DFT results

1. SiO$_2$(101) surface (α-cristobalite) bearing 4.9 OH/nm² as single silanols, reaction O-H* + Si2H6 → O-SiH3* + SiH4 (first ligand exchange), 1.63 nm² cell: transition-state theory on ωB97M-V//r2SCAN+rVV10 (remark: r2SCAN+rVV10 missed its lab check on barriers; a lower path may exist) log10 of the rate of crossing the barrier in s⁻¹ (from the gas at 1 Torr, per free site, 100 °C) -18.2, log10 of the rate of crossing the barrier in s⁻¹ (from the gas at 1 Torr, per free site, 200 °C) -14.0, log10 of the rate of crossing the barrier in s⁻¹ (from the gas at 1 Torr, per free site, 300 °C) -11.3, log10 of the rate of crossing the barrier in s⁻¹ (from the gas at 1 Torr, per free site, 400 °C) -9.4, log10 of the rate constant of crossing the barrier in s⁻¹ (from the adsorbed state, 100 °C) -12.5, log10 of the rate constant of crossing the barrier in s⁻¹ (from the adsorbed state, 200 °C) -7.5
2. Si(111) surface with each topmost Si atom bonded to one H atom, etch step (*Si)GeCl3 + HCl(g) → *SiH + GeCl4(g) (HCl breaking the last Ge-Si back bond), 1.15 nm² cell: transition-state theory on rev-vdW-DF2//r2SCAN+rVV10 (remark: r2SCAN+rVV10 missed its lab check on barriers) log10 of the rate of crossing the barrier in s⁻¹ (from the gas at 1 Torr, per free site, 25 °C) -30.7, log10 of the rate of crossing the barrier in s⁻¹ (from the gas at 1 Torr, per free site, 250 °C) -16.2, log10 of the rate of crossing the barrier in s⁻¹ (from the gas at 1 Torr, per free site, 600 °C) -8.4, log10 of the rate constant of crossing the barrier in s⁻¹ (from the adsorbed state, 25 °C) -25.3, log10 of the rate constant of crossing the barrier in s⁻¹ (from the adsorbed state, 250 °C) -9.5
3. H-terminated Si(001)-(2×1), reaction SiHCl3(g) + H* → SiHCl2* + HCl(g) (exchange with a surface group; the two bonds swap partners) at a surface Ge atom next to Ge, 2.36 nm² cell: transition-state theory on rev-vdW-DF2//r2SCAN+rVV10 (remark: not checked against measurements) log10 of the rate of crossing the barrier in s⁻¹ (from the gas at 1 Torr, per free site, 400 °C) -8.2, log10 of the rate of crossing the barrier in s⁻¹ (from the gas at 1 Torr, per free site, 600 °C) -5.8, log10 of the rate of crossing the barrier in s⁻¹ (from the gas at 1 Torr, per free site, 800 °C) -4.2, log10 of the rate of crossing the barrier in s⁻¹ (from the gas at 1 Torr, per free site, 1000 °C) -3.1, log10 of the rate constant of crossing the barrier in s⁻¹ (from the adsorbed state, 400 °C) 0.8, log10 of the rate constant of crossing the barrier in s⁻¹ (from the adsorbed state, 600 °C) 3.6